Compound, Space group, System, Functional, Calculated VBM–CBM gap [eV]
Al4Se3Te3, P2/m, +0.5% biaxial strain in the (001) plane, LDA, 0.00
Pb2OF5, C2/m, same cell size and shape as Sn2OF5, PBEsol, 0.95